We ran optB88-vdW//rev-vdW-DF2 on cyclo[CH2CHCHCHCHCH] adsorbed on Ru(0001) precovered with 3.9 CO per nm² (slab area 1.02 × 10⁻¹⁴ cm² per cell) (remark: the same calculation in rev-vdW-DF2 missed its lab check on clean surfaces) and found that its E_form using CH4 gas and H2 gas as references is 4.01 eV and its change in adsorption energy relative to the clean surface (positive = weaker binding) is -0.04 eV.
We ran DFT (r2SCAN) on substitutional Ni at the Al site of the Σ5 (310)[001] symmetric tilt grain boundary in CsCl-type IrAl (one segregated atom for every 0.85 nm² of boundary) (remark: not checked against measurements) and found that its Rice-Wang ΔW_sep per solute, most favorable free-surface site on either side of the fracture (< 0 embrittling) is 0.97 eV, its ΔW_sep per unit area with the solute on its preferred fracture surface, at the most stable site is 0.18 J/m2 and its FS segregation energy of the solute from a substitutional site in bulk IrAl, minimum-energy site on either fracture surface (negative = bound) is 0.69 eV.
We ran LC-ωPBE-D3(BJ)/SMD//B3LYP-D4 on the aqueous cleavage of the Si-Ge bond of Si(GeH3)(OH)F-GeH3 (a cluster model of SiGe) by HF2⁻ (3 further explicit waters, etchant at 1 mol/L, associative path) (remark: this method missed its lab check) and found that its ΔG of the reactant complex vs. separated reactants (25 °C) is 21.1 kJ/mol, its Gibbs energy of activation Δ‡G for TS1 measured from the isolated reactants (formation of the Si-F bond, 25 °C) is 31.0 kJ/mol, its free-energy difference at 25 °C (first intermediate, an adduct, minus separated reactants) is 13.7 kJ/mol, its Gibbs free energy of the second intermediate (bond cleaved, new group on the central atom) relative to the separated reactants at 25 °C is 50.4 kJ/mol, its free energy of the H-transfer transition state TS3 relative to the isolated reactants at 25 °C is 48.6 kJ/mol and its Gibbs free energy of the product complex relative to the separated reactants at 25 °C is -99.1 kJ/mol.
We ran HSE06 on r2SCAN geometries on an O atom (bonded to 2 In and 1 Zn; 2.34 Å from the defect) at an O vacancy with one H 4.2 Å away (charge -1; as H on metal; the missing O was bonded to 2 In and 1 Zn; the metals nearest to the vacant site are In at 1.6 Å, In at 1.8 Å, Zn at 2.2 Å, Zn at 2.6 Å and In at 3.4 Å) in low-density amorphous InGaZnO4 (5.24 g/cm³) (remark: such values missed their lab check; a learned potential made the glass; metals trap two of the electrons, and in HSE06 such forms are almost never as stable as charge +1) and found that its nuclear quadrupole coupling constant C_Q of ¹⁷O is 6.17 MHz.
When the capture of a free electron by vapor-phase TaF5(PH3) with dissociation to TaF5⁻ + PH3 is calculated with CCSD(T)//ωB97X-D3(BJ) (remark: not checked against measurements), the thermodynamic threshold energy at 0 K is -0.57 eV.
We ran PBEsol on HSE06 geometries on W substituting for Ga in wurtzite GaN (P63mc, no. 186) (charge +2, spin 1/2, about Cs symmetry, nucleus: Ga with 4 N at 1.93 to 2.03 Å, 3.28 Å from the atom with the most spin) (remark: the isotropic part lacks core polarization) and found that its isotropic hf interaction constant a of ⁶⁹Ga is 136 MHz and its dipolar hyperfine coupling T(⁶⁹Ga) (A∥ = A_iso + 2T) is 7.61 MHz.
We ran r2SCAN-D4//ωB97X-D3(BJ) on VOCl3 + BCl3 → V(BCl2O)Cl4 (addition, gas phase) (remark: not checked against measurements) and found that its ΔH_rxn at 298 K is 15.7 kJ/mol.
We ran LAK on r2SCAN geometries on a Ga atom (bonded to 6 O; 3.39 Å from the defect) at an O vacancy (charge +2; the missing O was bonded to 4 In; nearest metals In at 2.5 Å, In at 2.6 Å, In at 2.7 Å, In at 2.8 Å and Ga at 2.9 Å) in In-Ga-O in the amorphous phase (In:Ga at. ratio 3:1) (remark: such values missed their lab check; a learned potential made the glass) and found that its NQCC C_Q for Ga-71 is 12.1 MHz.